DFT results

## HfWSi (Ima2, #46)
AM05 results
density of states within about 0.2 eV of the Fermi level: 0.517 states/eV per atom

## MgYPdAu (F-43m, #216)
sX-LDA results
density of states within about 0.2 eV of the Fermi level: 0.568 states/eV per atom
mean Fermi velocity: 6.907 10⁵ m/s

## MoAlSi (Fdd2, #43), cell parameters taken from TaAlSi
HSE06 results
density of states within about 0.2 eV of the Fermi level: 0.469 states/eV per atom

## SrCa2LaNi (P4/mmm)
r²SCAN+rVV10 results
density of states within about 0.2 eV of the Fermi level: 0.725 states/eV per atom